First-principles data

DD-PBE0 on HSE06 geometries run on bixbyite indium oxide, vanadium replacing In, charge +1, spin 1/2, on the In site with 6 O at a mean 2.19 Å, about C2 symmetry, nucleus: In with 6 O at 2.13 to 2.26 Å, 3.35 Å from the atom with the most spin, mean of 2 alike (remark: the sign means little, as η is near 1) finished: NQCC of ¹¹⁵In = 94.7 MHz